Simulation summary

fluorinated m-HfO₂(-111) slab with 18.3 F atoms per nm² of surface, surface F atom (bonded to 2 Hf; 0.3 Å below the adsorbate-free surface's top heavy atom; one of 3 alike) beside intact adsorbed Ta(NMe2)5, θ = 0.76 nm⁻² by r²SCAN+rVV10 (remark: the surface is metastable, as it has a lower form; a bond of the surface opens) => length of the shortest fluorine–hafnium bond 2.11 angstrom, longest F–Hf bond length 2.14 angstrom